Formula	Case	Functional	Remark	ΔrE for separately adsorbed species [eV]
the reaction CHC* → C2* + H* on Mo(110) precovered with 14.3 O per nm²	1.12 nm² cell	RPBE//rev-vdW-DF2	not checked against measurements; the surface itself rearranges; the layer rearranges into a higher form than its reference, and a lower one may exist; an adsorbed atom has sunk below the surface; the search may have missed a lower arrangement of the layer	0.25
Ru(CH2CHCHCH2)(a) → Ru(a) + CH2CHCHCH2(a) on the (0001) face of ruthenium	-	r²SCAN+rVV10//rev-vdW-DF2	this method puts whole depositions too far uphill	-0.18